Simulation summary

DFT (r2SCAN) gives SmMnSbO [P4/nmm, no. 129] a formation energy of -1.95 eV atom⁻¹.
PBE0 predicts that CaNb₂O₆ [P3̄, no. 147] has a formation energy of -2.96 eV atom⁻¹. As measured, CaNb2O6 (Pbcn) has a formation enthalpy of -2675.2 kJ/mol (298 K).
rev-vdW-DF2 gives SnSe [R3̄m, no. 166] a formation energy of -0.40 eV atom⁻¹. Experimentally, SnSe (Pnma) has a formation enthalpy of -94.1 kJ/mol (298 K).
DFT (r2SCAN) predicts that Fe3Ni3B2 [P21] has a formation energy of -0.17 eV atom⁻¹.